| Formula | Symmetry | Case | Theory | Remark | Initial-state La 3d binding-energy shift from the perfect crystal (one atom 3.1 Å from the defect's centre) [eV] | Initial-state La 3d binding-energy shift from the perfect crystal (mean over 2 atoms 3.2 Å from the defect's centre) [eV] | Initial-state La 3d binding-energy shift from the perfect crystal (mean over 4 atoms 4.0 Å from the defect's centre) [eV] | Initial-state La 3d binding-energy shift from the perfect crystal (mean over 3 atoms 4.7 Å from the defect's centre) [eV] | Initial-state La 3d binding-energy shift from the perfect crystal (one atom 4.9 Å from the defect's centre) [eV] |
|---|---|---|---|---|---|---|---|---|---|
| hexagonal La$_2$O$_3$ | P$\bar{3}$m1 | complex formed by a vacancy on the oxygen sublattice and a hafnium atom occupying a lanthanum lattice site, net charge +3, at the O lattice position having 4 La atoms 2.37 to 2.45 Å away | DFT-r2SCAN | such values missed their lab check, which had only other elements | 0.27 | 0.23 | 0.49 | 0.07 | 0.48 |